DFT results

PBEsol predicts that TiRh2Ge2 [I4/mmm] has an incompressibility of 172 GPa.